DFT results

Calculations on Na solute in tetragonal IrO₂ (P4₂/mnm) (chemical potentials bounded by the elemental phases or spontaneous vacancy formation, competing compounds not considered) with RPBE on r2SCAN geometries (remark: the same calculation in r2SCAN missed its lab check; this route is in doubt) yield an equilibrium activation energy for diffusion by the Ir vacancy mechanism, relative to its most stable site (Ir-rich limit) of 5.70 eV and a Q (V_Ir mechanism, equilibrium, O-rich, from the most stable site) of 3.88 eV.